First-principles data

At the HISS level, Mg at the Hf position in polar orthorhombic HfO<sub>2</sub> (Pca2<sub>1</sub>) (total magnetic moment 0 μB for q = 0 and 1 μB for q = -1) (remark: one charge is never the lowest (negative U); this method missed its lab check) shows a (0/−) charge transition level above the VBM of 2.20 eV and a (0/−) charge transition level below the CBM of 4.77 eV.

According to HSE06 ΔSCF on r2SCAN+rVV10 geometries, an F atom (bonded to Zn of the surface) of reacted NF3 (split into FN (on O) and 2 × F (on Zn)) on bare wurtzite ZnO(10-10) surface (at a coverage of 0.75/nm²) (remark: not checked against measurements; other products may be lower; less sure, as electrons probably drifted into a level that the hole pulls down) has a F 1s core-level shift (CLS) from the line of F bound to N in gas-phase NF<sub>3</sub> of -6.86 eV.

At the RPBE level, a near-interface Si dangling bond backed by three O, SiO<sub>2</sub> on Si<sub>0.75</sub>Ge<sub>0.25</sub>(110) strained to Si (4.3 Å into the amorphous SiO2 from interface 2, total charge 0, reaction: Si-H + HF → Si-F + H2) (remark: one path at one site in one model; the products have a lower arrangement; not checked against measurements) shows a reverse reaction barrier of 2.28 eV and a ΔE = E<sub>final</sub> − E<sub>initial</sub> of -0.68 eV.

At the RPBE//rev-vdW-DF2 level, the reaction Hf(cyclo[CCHCHCHCH])Cl3* → HfCl3* + cyclo[CCHCHCHCH]* on Si-terminated HfSi(210) (axes b < c < a) (remark: an adsorbate's ring lies on the surface, and has nearly left its metal; the saddle has no imaginary mode on a rigid slab) shows a forward activation barrier from the adsorbed reactant of 0.08 eV.

According to r2SCAN on HSE06 geometries, a vacancy of P next to interstitial H in zinc-blende InP (F-43m) (charge +1, spin 1/2, about Cs symmetry, nucleus: In with 4 P at 2.55 to 2.56 Å, 4.23 Å from the atom with the most spin, mean of 2 alike) (remark: this charge is never the stable one; the isotropic part lacks core polarization; in a test radical the isotropic part was over 25% off the all-electron value) has a ¹¹⁵In isotropic hyperfine constant of 139 MHz and an axial hyperfine parameter b for indium-115 (with A∥ = a + 2b) of 7.97 MHz.

At the DFT-r2SCAN level, Ta-doped Σ5 (210)[001] symmetric tilt grain boundary of bcc W (replacing W at the most compressed boundary site, coverage of one solute atom per 0.90 nm²) (remark: this method missed its lab check) shows a segregation energy ΔE<sub>seg</sub> from a bulk W substitutional site (negative if bound) of 0.31 eV.

At the harmonic transition-state theory on rev-vdW-DF2 level, the reaction AlH3(N(CH3)3)* → AlH2(N(CH3)3)* + H* on Mo(110) precovered with 3.6 N(CH3)2 per nm² (surface cell area 1.12 nm²) (remark: this method missed its lab check on clean surfaces' barriers; the layer rearranges into a higher form than its reference, and a lower one may exist; may be too fast, as any rise to the separated fragments isn't counted) shows a log10(s<sub>r</sub>) at 300 °C, with s<sub>r</sub> the reactive sticking coefficient without blocking by the layer of 0.0.

At the RPBE//rev-vdW-DF2 level, CH3C(CH2)CH3 adsorbed on Al-terminated D023-ZrAl3(110) (remark: the same calculation in rev-vdW-DF2 missed its lab check) shows an E<sub>ad</sub> (negative = bound) of -0.07 eV and a formation energy w.r.t. CH<sub>4</sub>(g) + H<sub>2</sub>(g) of 3.61 eV.